DFT results

formula, system, functional, remark, "log₁₀ of the net reaction rate per surface site (s⁻¹) at 150 °C, side reactions ignored", "log₁₀ of the net reaction rate per surface site (s⁻¹) at 250 °C, side reactions ignored", "log₁₀ of the net reaction rate per surface site (s⁻¹) at 350 °C, side reactions ignored"
amorphous HfO2 with 6.7 OH per nm², "reaction [C2H4S2]H* + HfCl4 → [C2H4S2]HfCl3* + HCl at a full inhibitor layer of 1,2-ethanedithiol (bound by ethanedithiol + OH* → C2H5S2* + H2O; 3.3 per nm²), less one molecule per cell,, 1.19 nm² cell, gas at 10 Pa", transition-state theory on optB88-vdW//r2SCAN+rVV10, not checked against measurements; one patch of a glass that a learned potential made; with estimated vibrations, -0.4, 1.6, 1.4